DFT results

1. β-Si<sub>3</sub>N<sub>4</sub>(0001) carrying 6.0 Si–H/nm² and 6.0 NH/nm², one impact of a neutral 50 eV Ar atom, along the normal, straight-in line passing 0.10 Å from H (z = +0.6 Å) and 0.53 Å from N (z = −0.2 Å), z from the top, slab at 0 K: r2SCAN molecular dynamics (remark: not checked against measurements; one trajectory, not a mean) kinetic energy of the scattered Ar 3.29 eV, scattered Ar energy normalized to its incident energy 6.6 %, kinetic energy of the H ejected from the front 3.19 eV, exit angle of the H ejected from the front (from the normal) 13 degrees, exit angle of the scattered Ar from the surface normal 29 degrees, deflection angle of the reflected Ar from its incoming direction 151 degrees
2. W(110) surface, bare before 14.2 F per nm² were added, one impact of a neutral 15 eV Ar atom, incident along the normal, on a line that passes 1.68 Å from F 1.6 Å above the top and 1.37 Å from F 1.3 Å above the top, slab at 0 K: r2SCAN molecular dynamics (remark: not checked against measurements; one trajectory, not a mean) kinetic energy of the scattered Ar 4.88 eV, scattered Ar energy normalized to its incident energy 32.6 %, exit angle of the scattered Ar from the surface normal 13 degrees, deflection angle of the reflected Ar from its incoming direction 167 degrees
3. α-cristobalite SiO<sub>2</sub>(101) with 4.9 single silanols per nm², one impact of a neutral 50 eV Ar atom, incident along the normal, aimed at a point 0.1 Å from the highest Si atom, on a line that passes 0.87 Å from O at the top and 1.68 Å from H 0.1 Å above the top, slab at 0 K: r2SCAN molecular dynamics (remark: not checked against measurements; one trajectory, not a mean) kinetic energy of the scattered Ar 4.30 eV, scattered Ar energy normalized to its incident energy 8.6 %, exit angle of the scattered Ar from the surface normal 54 degrees, deflection angle of the reflected Ar from its incoming direction 126 degrees
4. rearranged form of amorphous Al2O3 with F, one impact of a neutral 35 eV Ar atom, incident along the normal, aimed at a point 0.1 Å from the middle of the widest gap between the top atoms, on a line that passes 0.39 Å from Al 1.4 Å below the top and 1.55 Å from O 0.9 Å below the top, slab at 0 K: r2SCAN molecular dynamics (remark: not checked against measurements; one trajectory, not a mean; a learned potential made the glass) kinetic energy of the scattered Ar 2.15 eV, scattered Ar energy normalized to its incident energy 6.1 %, exit angle of the scattered Ar from the surface normal 36 degrees, deflection angle of the reflected Ar from its incoming direction 144 degrees
5. bare amorphous InGaZnO<sub>4</sub>, one impact of a neutral 35 eV Ar atom, θ<sub>i</sub> = 0°, aim point 0.1 Å off the centre of the largest gap between the top atoms, impact parameters 1.13 Å to O (1.8 Å below the top) and 1.83 Å to Zn (2.4 Å below the top), T = 0 K: RPBE molecular dynamics (remark: not checked against measurements; one trajectory, not a mean; a learned potential made the glass) kinetic energy of the scattered Ar 1.97 eV, scattered Ar energy normalized to its incident energy 5.6 %
6. Si(100)-(2×1), with one F on each dimer atom, one impact of a neutral 50 eV Ar atom, incident at 75° from the normal, on a line that passes 0.63 Å from F 1.5 Å above the top and 1.83 Å from F 1.5 Å above the top, slab at 0 K: r2SCAN molecular dynamics (remark: not checked against measurements; one trajectory, not a mean) kinetic energy of the scattered Ar 22.31 eV, scattered Ar energy normalized to its incident energy 44.6 %, exit angle of the scattered Ar from the surface normal 67 degrees, deflection angle of the reflected Ar from its incoming direction 38 degrees, rotational and vibrational kinetic energy of the SiF ejected from the front (as it comes clear) 0.95 eV, energy along the normal that the SiF ejected from the front lacks to escape 0.23 eV